tetragonal (P42/nmc) Hf0.5Zr0.5O2 with La on 12.5% of the cation sites and compensating vacancies on 3.12% of the O sites, clamped to the polar phase's (111) plane at 0% biaxial strain, in its own lowest orientation, one quasi-random Hf14Zr14La4O62 cell | r2SCAN+rVV10 (remark: the tetragonal cell is distorted, and is tetragonal only on average) | average transverse effective charge Z*T of La 4.22 e | average transverse effective charge Z*T of Hf 5.22 e | average transverse effective charge Z*T of Zr 5.37 e | average transverse effective charge Z*T of O -2.66 e
La-substituted polar orthorhombic ZrO₂ with La on 6.25% of cation sites and 1.56% of the O sites vacant to compensate it, (111)-oriented film at 0% biaxial strain, single Zr₃₀La₂O₆₃ special quasirandom structure | r2SCAN+rVV10 | average transverse effective charge Z*T of La 4.31 e | average transverse effective charge Z*T of Zr 5.35 e | average transverse effective charge Z*T of O -2.68 e
tetragonal (P42/nmc) Hf0.5Zr0.5O2 with La on 6.25% of the cation sites and compensating vacancies on 1.56% of the O sites, clamped to the polar phase's (001) plane at -1% biaxial strain, in its own lowest orientation, one quasi-random Hf15Zr15La2O63 cell | r2SCAN+rVV10 (remark: the tetragonal cell is distorted, and is tetragonal only on average) | average transverse effective charge Z*T of La 4.28 e | average transverse effective charge Z*T of Hf 5.27 e | average transverse effective charge Z*T of Zr 5.37 e | average transverse effective charge Z*T of O -2.67 e
HfO₂:La,P (9.38 and 9.38 cat%, respectively) in the monoclinic P21/c phase, stress-free, Hf₂₆La₃P₃O₆₄ SQS supercell, one configuration | r2SCAN+rVV10 | average transverse effective charge Z*T of La 4.28 e | average transverse effective charge Z*T of Hf 5.11 e | average transverse effective charge Z*T of P 4.05 e | average transverse effective charge Z*T of O -2.47 e
monoclinic (P21/c) ZrO2 with La on 3.12% of the cation sites, Y on 3.12% of the cation sites and compensating vacancies on 1.56% of the O sites, stress-free, one quasi-random Zr30LaYO63 cell | r2SCAN+rVV10 | average transverse effective charge Z*T of La 4.36 e | average transverse effective charge Z*T of Zr 5.27 e | average transverse effective charge Z*T of Y 3.97 e | average transverse effective charge Z*T of O -2.64 e
tetragonal ZrO₂:La,Nb (P42/nmc, 3.12% La and 3.12% Nb relative to all cations), stress-free, Zr₃₀LaNbO₆₄ SQS supercell, one configuration | r2SCAN+rVV10 | average transverse effective charge Z*T of La 4.26 e | average transverse effective charge Z*T of Zr 5.46 e | average transverse effective charge Z*T of Nb 6.02 e | average transverse effective charge Z*T of O -2.72 e